Simulation summary

PET-OMat-S (machine-learned potential) gives CaAlGa3 (space group I-4m2) a formation energy of -0.3 eV/atom.